Simulation summary

an isolated pair of neutral Ni and Nb atoms, lowest electronic state found, relative to the separate atoms by scalar-relativistic LDA (remark: not checked against measurements) => interatomic potential energy U(r) at r = 0.25 Å 11573.7 eV, interatomic potential energy U(r) at r = 0.3 Å 7445.3 eV, interatomic potential energy U(r) at r = 0.35 Å 4978.5 eV, interatomic potential energy U(r) at r = 0.4 Å 3465.9 eV, interatomic potential energy U(r) at r = 0.45 Å 2466.0 eV, interatomic potential energy U(r) at r = 0.5 Å 1799.2 eV
unsupported 8-cation-layer ZrO2 (112) slab cleaved from the tetragonal P42/nmc phase, indexed on a 3.6 × 3.6 × 5.2 Å cell, in-plane lattice relaxed, with areas as cut, bare by r2SCAN+rVV10 (remark: not checked against measurements; the film left that phase as it relaxed, and what it became depends on the search) => lower principal in-plane strain from the bulk's lattice (positive if tensile) -7.40 %, higher principal in-plane strain from the bulk's lattice (positive if tensile) 2.60 %, energy gained by relaxing the in-plane lattice 118.6 meV per cation
gaseous Zr(OiPr)4 by PBE0-D3(BJ) => Zr-O bond distance, center to ligand 1.925 Å, IAO atomic charge at the Zr center 1.58 e, net Bader charge on the Zr center 2.64 e
GaSb-I, C at the Sb position (C_Sb), charge -1, no free-carrier scattering, 1e20 defects/cm³ by HSE06 (partly with r2SCAN force constants) + T-matrix and Boltzmann transport (remark: the same calculation in r2SCAN missed its lab check on dopants that give free carriers; the defect's scattering is probably a little low) => κph at T = 200 K 34.0 W m-1 K-1, κph at T = 400 K 19.4 W m-1 K-1, κph at T = 600 K 13.5 W m-1 K-1